| formula | system | theory | remark | energy relative to rutile [meV per formula unit] |
|---|---|---|---|---|
| α-PbO2-type TiO2 with 3 Si for Ti in 8 formula units | one quasi-random cell, stress-free | r2SCAN+rVV10 | this method missed its lab check; these methods wrongly put other TiO2 phases below rutile; the α-PbO2-type cell's phonons weren't tested | 31.8 |